Simulation summary

| Formula | Symmetry | Method | Minimum distance from Nb to any other atom [Å] |
|---|---|---|---|
| R-Nb2O5 | - | PBE+D3(BJ) | 1.785 |
| SbNbO4 | P21/c | PBEsol | 1.826 |